Computed values

With r²SCAN, we obtain for Al₆Ir₃Ni₄Ta₂ [R3m, No. 160] an atomic volume of 14.0 Å^3/atom.